Calculated properties

At the DFT-HSE06 level, TiCu2Zn (Fm-3m) shows a calculated bandgap of 0.0 eV.